DFT results

Formula; Symmetry; Functional; Result
orthorhombic HgCaO2; Cmcm; r²SCAN0; net moment 0.00 μB per atom
hexagonal platinum monoboride (PtB); P6_3/mmc; r²SCAN; "shear modulus 50 GPa; Young's modulus 140 GPa"
cubic Nb7Zr; Im-3m; PBEsol with the coupling to phonons; Sommerfeld coefficient γ 71.12 mJ/(mol K²)
rhombohedral SrPbB2O6; R-3; perturbation theory for phonon-assisted absorption (PBEsol, moved to HSE06's band edges); "phonon-assisted absorption coefficient just above the gap 1121.2 per cm; phonon-assisted absorption coefficient 0.2 eV above the gap at 10 K 654.2 per cm"
monoclinic In7As5S3; Cm; r²SCAN+rVV10; "density 5.16 g/cm³; energy above competing phases 35 meV/atom; cohesive energy 3.33 eV/atom"
triclinic AgTl2BrCl2; P1; r²SCAN; volume 28.0 Å³ per atom
tetragonal MgAg2SiS4; I-4; r²SCANh; net moment 0.00 μB per atom
rhombohedral W6VO12; R3; r²SCANh; theoretical band gap 1.16 eV